chalcopyrite MgSiAs2 by r2SCAN+rVV10 → volume 23 Å³ per atom
2H-AgAlO2 by the RPA on formation and cohesion (on r2SCAN's orbitals) → cohesive energy by the RPA 4.94 eV per atom, formation energy by the RPA -2.22 eV per atom
monoclinic intermetallic Fe3CoGa [Cm, no. 8] by r2SCAN+rVV10 → largest atomic moment 2.90 μB, magnetisation 1.87 T, size of the spin polarisation at Fermi level 26 %, lead of parallel spins over the best other order 57 meV per magnetic atom
wurtzite-derived Mg2PN3 by diffusion Monte Carlo on cohesion (with LDA's fixed nodes, against r2SCAN+rVV10) → correction by diffusion Monte Carlo to the cohesive energy -0.15 eV per atom